Calculated properties

Sr2AgAl (Fm-3m)
functional: r2SCAN meta-GGA
volume: 30.5 Å³/atom

MoTiSiGe3 (C2), under biaxial strain of -1.5% in the (010) plane
functional: BEEF-vdW
volume: 15.1 Å³/atom